{"formula": "the reaction Ti(C6H6)2* → Ti(cyclo[CCHCHCHCHCH])(C6H6)* + H* on Si-terminated C49-TiSi2(021) (axes a < c < b)", "xc": "r2SCAN+rVV10//rev-vdW-DF2", "remark": "this method puts whole depositions too far uphill", "reaction energy E_rxn, non-interacting separate adsorbates [eV]": -1.56}
{"formula": "amorphous SiO2 with 4.1 OH per nm²", "case": "reaction [C5H9O2]* + MoCl5 → Cl* + [C5H9O2]MoCl4 at a full inhibitor layer of pivalic acid (bound by tBuCOOH + OH* → C5H9O2* + H2O; 2.8 per nm²), 1.45 nm² cell", "xc": "optB88-vdW//r2SCAN+rVV10", "remark": "not checked against measurements; one patch of a glass that a learned potential made; the slab has a lower form", "energy of the adsorbed products relative to the separated reactants [eV]": -1.04, "reaction energy including product desorption, relative to the separated reactants [eV]": -0.01}
{"formula": "the reaction CCNH2* → CCNH* + H* on Ni/Si-terminated NiSi(111)", "xc": "rev-vdW-DF2", "remark": "not checked against measurements", "reaction energy E_rxn, non-interacting separate adsorbates [eV]": -0.48}
{"formula": "reaction Hf(N(CH3)2)2(NH2)* + H* → Hf(N(CH3)2)(NH2)* + HN(CH3)2* on Hf/N-terminated HfN(100)", "xc": "optB88-vdW//rev-vdW-DF2", "remark": "this method puts whole depositions too far uphill; the program warned about an electronic state", "reaction energy E_rxn, non-interacting separate adsorbates [eV]": 0.74}
{"formula": "clean Ru(0001)", "case": "reaction C3H8ClSi* + H2 → SiMe3Cl + H* at a full inhibitor layer of chlorotrimethylsilane (bound by SiMe3Cl → SiC3H8Cl* + ½ H2; 1.9 per nm²), 1.57 nm² supercell", "xc": "rev-vdW-DF2//r2SCAN+rVV10", "remark": "r2SCAN+rVV10 missed its lab check on layers' densities and losses; some of the layer's molecules broke further as it was packed; the reference surface relaxed to a lower form; the surface rearranged as it relaxed", "reaction energy including product desorption, relative to the separated reactants [eV]": -0.15, "reaction energy from the separated reactants to the separated products, with the surface annealed [eV]": -0.49}
{"formula": "clean Mo(110)", "case": "reaction Ru(dmbd)(CO)3 → Ru(CO)3* + dmbd* (Ru(dmbd)(CO)3 = tricarbonyl(2,3-dimethylbutadiene)ruthenium), 1.12 nm² supercell", "xc": "RPBE//r2SCAN+rVV10", "remark": "not checked against measurements", "reaction energy to the adsorbed products relative to the separated reactants (annealed surface) [eV]": -2.39}
{"formula": "clean Pt(111)", "case": "reaction Ru(tmm)(CO)3 → C7H5O3Ru* + H* (by C-H scission; Ru(tmm)(CO)3 = tricarbonyl(trimethylenemethane)ruthenium) at a full inhibitor layer of butanethiol (bound by BuSH → C4H9S* + ½ H2; 5.4 per nm²), less one molecule per cell,, 1.67 nm² supercell", "xc": "optB88-vdW//r2SCAN+rVV10", "remark": "not checked against measurements", "energy of the adsorbed products relative to the separated reactants [eV]": 0.30}
{"formula": "W(110) surface reaction step WOF₄(s) + SiH₃(s) → WOF₃(s) + SiH₃F(s), with (s) denoting an adsorbed surface species", "xc": "r2SCAN+rVV10//rev-vdW-DF2", "remark": "this method puts whole depositions too far uphill", "reaction energy E_rxn, non-interacting separate adsorbates [eV]": -1.16}
{"formula": "reaction Mo(Cp)* + H* → Mo* + CpH* on Mo/Si-terminated tetragonal MoSi2(110)", "xc": "RPBE//rev-vdW-DF2", "remark": "this method puts whole depositions too far uphill", "reaction energy E_rxn, non-interacting separate adsorbates [eV]": 1.76}
{"formula": "a-Al₂O₃", "case": "reaction Al-O + HF → Al-F + H-O of one molecule with one Al-O bond, for a single typical 1.91 Å bond, target Al 5-fold coordinated by O, leaving O 4-fold by Al at 91°, 92° and 156° to the bond", "xc": "rev-vdW-DF2 on r2SCAN+rVV10 geometries", "remark": "the same calculation in r2SCAN+rVV10 missed its lab check on reaction energies; a learned potential made the glass; the search is unsure in glasses with a metal; the molecule splits at another bond first; the attacked bond doesn't fully break", "Δ_rE relative to the infinitely separated molecule and glass, negative if exoergic [eV]": 0.45}
{"formula": "Si(001)-(2×1):H with a single Ge atom directly beneath the reaction site", "case": "reaction BH3(g) + H* → BH2* + H2(g) (exchange with a surface group; the two bonds swap partners) at a surface Si atom, 2.36 nm² surface cell", "xc": "HSE06-D3(BJ)//r2SCAN+rVV10", "remark": "not checked against measurements; other bonds change too", "E_rxn (separated products vs. separated reactants) [eV]": -0.17}
{"formula": "β-phase Si₃N₄(0001) with surface group densities of 6.0 nm⁻² (NH₂) and 6.0 nm⁻² (NH)", "case": "reaction N-H* + WCl5 → N-WCl4* + HCl (first ligand exchange), 1.50 nm² surface cell", "xc": "rev-vdW-DF2//r2SCAN+rVV10", "remark": "not checked against measurements; other bonds change too", "E_rxn (separated products vs. separated reactants) [eV]": -1.53}
{"formula": "otherwise clean Ge(001)-2x1, the first atom's dimer partner being one C atom", "case": "reaction Cl* + H* → HCl(g) (recombinative desorption) at neighbouring atoms of two dimers in one row (Ge-Cl and Ge-H), 2.56 nm² surface cell", "xc": "r2SCAN+rVV10", "remark": "not checked against measurements", "reaction energy with products at infinite separation [eV]": 1.65, "reaction energy, final state = products on the surface before desorption [eV]": 1.52, "product desorption energy [eV]": 0.13}
{"formula": "2×1-reconstructed Si(001), otherwise H-terminated", "case": "reaction AsH2* + H* → AsH* + H2(g) (elimination from an adsorbed fragment; the group's H leaves with the other site's H) at neighbouring atoms of two dimers in one row (Si-AsH2 and Si-H), 2.36 nm² surface cell", "xc": "RPBE//r2SCAN+rVV10", "remark": "not checked against measurements; the path's product lies well above the lowest", "reaction energy, final state = products on the surface before desorption [eV]": 1.87}
{"formula": "model of the native oxide film on cobalt, wurtzite CoO(0001) with bridging OH at a surface density of 5.7 nm⁻²", "case": "reaction MoO2Cl2 → MoO2Cl* + Cl* at a full inhibitor layer of acetic acid (bound by AcOH + OH* → C2H3O2* + H2O; 5.7 per nm²), 1.40 nm² supercell", "xc": "HSE06-D3(BJ)//r2SCAN+rVV10", "remark": "not checked against measurements; other bonds change too", "energy of the adsorbed products relative to the separated reactants [eV]": 0.43}
{"formula": "dissociation of adsorbed PH₃ into PH₂* and H* on Si-terminated NiSi₂(111)", "xc": "RPBE//rev-vdW-DF2", "remark": "not checked against measurements", "reaction energy E_rxn, non-interacting separate adsorbates [eV]": -0.65}